HSE06 ΔSCF on r2SCAN+rVV10 geometries predicts that a C atom (in C6H18HfN3; bonded to 3 H and N; one of 6 alike) of the adsorbed product of the step O-H* + Hf(NMe2)4 → O-Hf(NMe2)3* + HNMe2 on hydroxylated wurtzite ZnO(10-10), with 3.0 terminal OH, 3.0 bridging OH and 3.0 H2O per nm² (coverage 0.75 per nm²) (remark: not checked against measurements; the product may have lower forms) has a carbon 1s core-electron binding-energy shift relative to C bonded to 3 H and N in gaseous Hf(NMe2)4, averaged over 8 such atoms of -0.94 eV.

r2SCAN ΔSCF on r2SCAN+rVV10 geometries predicts that a C atom (bonded to N and 2 C; one of 2 alike) of intact adsorbed benzotriazole on ZrO2(-111) (monoclinic, clean surface) (coverage 0.75 per nm²) (remark: not checked against measurements) has a core-level C 1s binding-energy shift (relative to C bonded to N and 2 C in gaseous benzotriazole, a mean over 2 such atoms) of 0.28 eV, an initial-state part of the C 1s shift (relative to C bonded to N and 2 C in gaseous benzotriazole, a mean over 2 such atoms) of 1.50 eV and a final-state (screening) part of the C 1s shift (relative to C bonded to N and 2 C in gaseous benzotriazole, a mean over 2 such atoms) of -1.22 eV.

PBEsol ΔSCF on r2SCAN+rVV10 geometries predicts that a C atom (bonded to 3 H and C) of intact adsorbed EtSH on surface-fluorinated monoclinic HfO2(001) bearing 7.6 bridging fluorine atoms per square nanometer (coverage 0.95 per nm²) (remark: not checked against measurements; one of several forms of this termination; the surface is metastable, as it has a lower form) has a shift in carbon 1s binding energy from that of C bonded to 3 H and C in ethyl mercaptan vapor of -0.25 eV.

HSE06 ΔSCF on r2SCAN+rVV10 geometries predicts that a C atom (bonded to 2 H, C and Al; one of 3 alike) of intact adsorbed AlEt3 on (3NH2 + NH3)/AlN(0001) with one adsorbate on each top-layer Al (coverage 1.00 per nm²) (remark: not checked against measurements; the slab has an unscreened polarization field) has a ΔBE(C 1s) vs. C bonded to 2 H, C and Al in AlEt3(g) of -2.32 eV.

r2SCAN ΔSCF on r2SCAN+rVV10 geometries predicts that a C atom (in C6H14O3V; bonded to 3 H and C; one of 4 alike) of the adsorbed product of the step O-H* + VO(OiPr)3 → O-VO(OiPr)2* + iPrOH on hydroxylated α-Al2O3(0001) termination with 15.3 μ-OH/nm² (coverage 0.73 per nm²) (remark: not checked against measurements; the product may have lower forms) has a core-level C 1s binding-energy shift (relative to C bonded to 3 H and C in gaseous VO(OiPr)3) of -0.60 eV, an initial-state part of the C 1s shift (relative to C bonded to 3 H and C in gaseous VO(OiPr)3) of 0.03 eV and a final-state (screening) part of the C 1s shift (relative to C bonded to 3 H and C in gaseous VO(OiPr)3) of -0.63 eV.

PBEsol ΔSCF on r2SCAN+rVV10 geometries predicts that a C atom (bonded to H and C, and to Ti of the surface; one of 2 alike) of intact adsorbed C2H2 on bare TiN(100) (coverage 0.86 per nm²) (remark: not checked against measurements) has a C 1s core-level shift relative to C bonded to H and C in gas-phase C2H2 (adsorbate-free surface's work function added) of -6.08 eV.

PBEsol ΔSCF on r2SCAN+rVV10 geometries predicts that a C atom (bonded to 3 H and N; one of 4 alike) of intact adsorbed W(NtBu)2(NMe2)2 on pristine Mo(110) (coverage 0.65 per nm²) (remark: not checked against measurements; partly dissociated, with a bond stretched by over 18%; at best metastable, as a reacted form is lower) has a core-level C 1s binding-energy shift (relative to C bonded to 3 H and N in gaseous W(NtBu)2(NMe2)2, after adding the adsorbate-free surface's work function) of -0.89 eV.

r2SCAN ΔSCF on r2SCAN+rVV10 geometries predicts that a C atom (bonded to 2 H, C and S) of intact adsorbed EtSH on pristine anatase TiO2(101) (coverage 0.86 per nm²) (remark: not checked against measurements) has a C 1s binding energy shift referenced to C bonded to 2 H, C and S in gaseous ethanethiol of -0.50 eV, an initial-state part of the C 1s shift (relative to C bonded to 2 H, C and S in gaseous EtSH) of 0.81 eV and a final-state (screening) part of the C 1s shift (relative to C bonded to 2 H, C and S in gaseous EtSH) of -1.31 eV.

PBEsol ΔSCF on r2SCAN+rVV10 geometries gives a C atom (in CH2O; bonded to 2 H and O, and to Pt of the surface) of the adsorbed product of the step OMe* → H2C=O* + H* (earlier: OMe is adsorbed alone) on pristine Pt(111) (coverage 0.94 per nm²) (remark: not checked against measurements; the program warned about the relaxation's electronic state; the product may have lower forms) a core-level C 1s binding-energy shift (relative to C bonded to 3 H and O in gaseous MeOH, after adding the adsorbate-free surface's work function) of -2.01 eV.

HSE06 ΔSCF on r2SCAN+rVV10 geometries gives a C atom (in C5H2F6O2; bonded to 3 F and C; one of 2 alike) of reacted hexafluoroacetylacetone (enol) (inserted into a surface Ge-Si bond) on Si0.5Ge0.5(100), with OH on each dimer's Si and H on its Ge, on alternate sides of the row (coverage 0.82 per nm²) (remark: not checked against measurements; one random arrangement of the alloy; other products may be lower; less sure, as electrons probably drifted into a level that the hole pulls down) a core-level C 1s binding-energy shift relative to C bonded to 3 F and C in gaseous Hhfac, a mean over 2 such atoms of -2.32 eV.

HSE06 ΔSCF on r2SCAN+rVV10 geometries gives a C atom (in C6H18N3Zr; bonded to 3 H and N; one of 6 alike) of the adsorbed product of the step O-H* + Zr(NMe2)4 → O-Zr(NMe2)3* + HNMe2 on SiO2(101) (α-cristobalite, single SiOH: 4.9 nm⁻²) (coverage 0.61 per nm²) (remark: not checked against measurements; the product may have lower forms) a C 1s XPS binding-energy shift referenced to the 8-atom mean for C bonded to 3 H and N in gaseous Zr[N(CH3)2]4 of -0.22 eV.

RPBE ΔSCF on r2SCAN+rVV10 geometries predicts that a C atom (in C10H8Mg; bonded to H, 2 C and Mg; one of 5 alike) of reacted MgCp2 (split into C10H8Mg (on Ta) and 2 × H (on Ta)) on pristine Ta(110) (coverage 0.81 per nm²) (remark: not checked against measurements; other products may be lower) has a core-level C 1s binding-energy shift (relative to C bonded to H, 2 C and Mg in gaseous MgCp2, after adding the adsorbate-free surface's work function) of -0.84 eV.